We ran ωB97M-V without VV10//ωB97X-D3(BJ) on gaseous TiCpBr2 (name: dibromo(cyclopentadienyl)titanium) (remark: not checked against measurements) and found that its mean electronic polarisability at zero frequency is 19.0 Å^3.

We ran r2SCAN with half a core hole on an O atom (of a hydroxyl; neighbours In at 2.23 Å (which has 6 O), In at 2.25 Å (6 O), In at 2.36 Å (6 O); H at 0.989 Å; 0.99 Å from the defect) at interstitial H (charge +1; as a hydroxyl; nearest metals In at 2.6 Å, In at 2.7 Å, In at 2.8 Å, In at 2.9 Å and In at 3.0 Å) in a-In-Ga-O (cation ratio In:Ga = 3:1) (broadened by 1 eV, energy scale aligned to the experimental peak of ZnO) (remark: not checked against measurements; a learned potential made the glass; includes a lasting rearrangement of the glass) and found that its O K-edge XANES peak height (absolute cross section, peak 1 of 2) is 0.69 Mb and its oxygen K-edge photoabsorption cross section at peak 2 of 2 is 1.40 Mb.

We ran r2SCAN-D4/SMD//B3LYP-D4 with no outer waters on the complexation equilibrium [HfCl5(H2O)]⁻(aq) + Cl⁻(aq) ⇌ [HfCl6]²⁻(aq) + H2O (remark: the same calculation in ωB97M-V/SMD missed its lab check; the method's mean absolute error on like measurements is 8.8 log units) and found that its log10 of the stability constant at 25 °C is 4.6.

We ran r2SCAN+rVV10 on a wurtzite AlN(0001) capacitor with shorted TiN(110) electrodes (single-domain slab with 8 cation planes, rock-salt-structured TiN strained to match it, abrupt contacts, planes indexed in the direction of the polarization) (remark: not checked against measurements; the electrode is strained by up to 6.0%) and found that its out-of-plane polar displacement of cations relative to anions in cation layer 1 is 0.56 Å, its out-of-plane polar displacement of cations relative to anions in cation layer 2 is 0.55 Å, its out-of-plane polar displacement of cations relative to anions in cation layer 3 is 0.56 Å, its out-of-plane polar displacement of cations relative to anions in cation layer 4 is 0.56 Å, its out-of-plane polar displacement of cations relative to anions in cation layer 5 is 0.56 Å and its out-of-plane polar displacement of cations relative to anions in cation layer 6 is 0.56 Å.

We ran harmonic transition-state theory on RPBE//rev-vdW-DF2 on the formation of 2 OH* from H2O* and O* on the Mo(110) facet and found that its log10 of the site-normalized backward rate constant in s⁻¹ at unit coverages, 300 °C is 9.2.

We ran ωB97X-D3(BJ) on gaseous GaMe2(PH3)⁺ (singlet, cation of: dimethyl(phosphine)gallium) and found that its Ga–C interatomic distance (central atom to ligand) is 1.929 Å, its Ga–P interatomic distance is 2.513 Å, its C–Ga–C interatomic angle is 148 ° and its ∠C–Ga–P is 106 °.

We ran HSE06 on r2SCAN geometries on an O atom (bonded to 3 Ga at 1.83 to 2.00 Å) in amorphous Ga-Zn oxide (Ga:Zn = 1:1) (defect-free, quenched sample 1) (remark: such values missed their lab check; a learned potential made the glass) and found that its ¹⁷O quadrupolar coupling constant C_Q is 5.96 MHz.

We ran PBE0-D3(BJ)//ωB97X-D3(BJ) on the silyl-transfer reaction BBr3 + Si2H6 → BBr2SiH3 + SiH3Br in the gas phase (remark: not checked against measurements) and found that its ΔH‡(298 K) relative to separated reactants on the singlet surface is 117.9 kJ mol⁻¹.

When the reaction SiI2N(C(CH3)(NCH3))(CH3)* → Me-amd* + SiI2* on Ni-terminated δ-Ni2Si(100) (axes b < a < c) (Me-amd: N,N'-dimethylacetamidinate) is calculated with harmonic transition-state theory on rev-vdW-DF2 (remark: this method missed its lab check on barriers; the barrier may be too low, as DFT didn't follow the whole path), the log10(k1/s⁻¹), forward step, T = 200 °C is 11.1, the log10(k1/s⁻¹), forward step, T = 300 °C is 11.4 and the log10(k1/s⁻¹), forward step, T = 400 °C is 11.7.

When N on O's site next to interstitial Na in α-quartz SiO2 [P3221] (charge 0) is calculated with r2SCAN meta-GGA, the Bader charge of one Si atom 2.0 Å from the defect center is 3.21 e, the Bader charge of one O atom 2.2 Å from the defect center is -1.65 e, the Bader charge of one Si atom 2.3 Å from the defect center is 3.21 e, the Bader charge of one O atom 2.8 Å from the defect center is -1.64 e, the O Bader charge averaged over 3 atoms located 2.9 Å from the center of the defect is -1.64 e and the Bader charge of one O atom 3.1 Å from the defect center is -1.63 e.

When the reaction [C4H9S]* + MoCl5 → Cl* + [C4H9S]MoCl4 at a full inhibitor layer of butanethiol (bound by BuSH → C4H9S* + H*; 5.1 per nm²) on bare C54-TiSi2(001) slab (1.57 nm² slab cell, gas phase at 10 Pa) is calculated with transition-state theory on optB88-vdW//r2SCAN+rVV10 (remark: not checked against measurements; each molecule is taken to wait as the bound ion; from a constrained structure, not a true saddle; other bonds change too; the adsorbed precursor is ionized, so this holds only at about one per cell; the slab has a lower form; with estimated vibrations), the log10 of the net rate per site in s⁻¹ at 250 °C, for this reaction in the absence of competing ones is -4.6, the log10 of the net rate per site in s⁻¹ at 400 °C, for this reaction in the absence of competing ones is -3.4 and the log10 of the net rate per site in s⁻¹ at 550 °C, for this reaction in the absence of competing ones is -3.1.

When near-interfacial oxygen vacancy in the Al2O3/GaN(0001) system (0.8 Å into the amorphous Al2O3 from interface 1, the Ga face, (0001), of GaN against Al2O3, total charge +1, reaction: H in the O vacancy → the vacancy + H on a nearby anion) is calculated with r2SCAN + transition-state theory with a kT/h prefactor (remark: one path at one site in one model; not checked against measurements), the log10(k_forward [s⁻¹]), ZPE included, at 125 °C is -17.8 and the log10(k_forward [s⁻¹]), ZPE included, at 400 °C is -5.0.